Calculated properties

Compound	Symmetry	System	Functional	Result
monoclinic AsSb2Sc4Te	P2/m	point defect Co_As, 1 in 4	HSE12s	density of states within about 0.4 eV of the Fermi energy 0.243 states/eV per atom
orthorhombic BaO2Sr	Cmmm	-	optPBE-vdW	mean atomic volume 25.4 Å^3/atom